According to HSE06 hybrid DFT, Cd4As2I3 in Pa-3 has an energy of formation of -0.46 eV per atom.